Calculated properties

[PBEsol] hexagonal CuBiO2 (P63/mmc, #194): imaginary refractive index (193 nm) = 1.602
[rev-vdW-DF2] tetragonal LiYO2 (P4/nmm, #129): imaginary refractive index (193 nm) = 0.758
[PBEsol] monoclinic Al3AsS3 (Cm, #8): imaginary refractive index (193 nm) = 2.209
[MS-PBEl] MoCl3 (Pm-3m), at 1 GPa (remark: doubtful): imaginary refractive index (193 nm) = 1.392
[LDA] cubic Pb2FeH6 (Fm-3m, #225): imaginary refractive index (193 nm) = 2.629
[HSE06] rhombohedral cesium hexafluoroiodate(V) (R-3, #148) (remark: doubtful: two programs disagree under PBEsol): imaginary refractive index (193 nm) = 0.229
[PBEsol] orthorhombic SnSiO3 (Cmcm, #63): imaginary refractive index (193 nm) = 1.077
[PBEsol] tetragonal CuGa2PSe2 (I-4m2, #119): imaginary refractive index (193 nm) = 2.599
[PBEsol] Na2BeGeAs2 (P3m1): imaginary refractive index (193 nm) = 2.289
[PBEsol] orthorhombic AlWN3 (Pmc21, #26): imaginary refractive index (193 nm) = 1.556
[PBEsol] tetragonal Sr2Al2O5 (P4/mmm, #123): imaginary refractive index (193 nm) = 0.428
[PBEsol+D3(BJ)] AlAsSiS (P3m1): imaginary refractive index (193 nm) = 2.966
[PBEsol] tetragonal Ba3GeTe4 (P4/mmm, #123) (remark: doubtful: two programs disagree under PBEsol): imaginary refractive index (193 nm) = 1.990